Formula; System; Theory; Remark; NQCC C_Q for ¹⁷O [MHz]
amorphous In-Ga-Zn-O (In:Ga:Zn = 1:3:2); O atom (bonded to 1 In, 1 Ga and 1 Zn at 1.81 to 2.09 Å), defect-free, quenched sample 4; HSE06 on r²SCAN geometries; "such values missed their lab check; a learned potential made the glass"; 5.21